DFT results

(10-10) AlN3Sc2 surface [No. 164], 10.7 Å film; PET-OMat-S (machine-learned potential); E_surf 2.8 J m⁻²
rock-salt TiN [Fm-3m], (001) surface, 10.5 Å film; MEAM (force field); E_surf 1.8 J m⁻²
(0001) Mn3Sn surface [No. 194], 4.3 Å film; PBE (remark: doubtful); E_surf 1.5 J m⁻²
(001) B20 nickel monosilicide surface, 11.2 Å film; LDA (remark: doubtful: it includes the strain energy of another functional's geometry); E_surf 1.3 J m⁻²
monoclinic HfO2 [P21/c], (010) surface, 5.2 Å film; SevenNet-0 (machine-learned potential); E_surf 2.3 J m⁻²
(11-20) AlAsGa2P2 surface [No. 156], 3.9 Å film; r²SCAN (remark: doubtful: it includes the strain energy of another functional's geometry); E_surf 0.7 J m⁻²
YNbO4 (yttrium orthoniobate) [No. 13], (010) surface, 10.8 Å film; r²SCAN (remark: doubtful: it includes the strain energy of another functional's geometry); E_surf 1.5 J m⁻²
(010) N3Ti2Zr surface [No. 71], 6.5 Å film; PBEsol; E_surf 1.5 J m⁻²